| crystal | symmetry | theory | result |
|---|---|---|---|
| RbHgNO₃Cl₂ | P6₃/mmc | DFT-HSE06 | theoretical energy band gap 5.05 eV |
| V₂FeO₆ | C2/c | r²SCAN+U | bulk elastic modulus 63 GPa |
| TiBe4 | I4/mmm | DFT-r2SCAN | net spin moment 0.00 μ_B/atom |
| CdMgSi₂As₄(101) surface | I4̄ | r²SCAN+rVV10 | γ_surf 0.95 J m⁻² |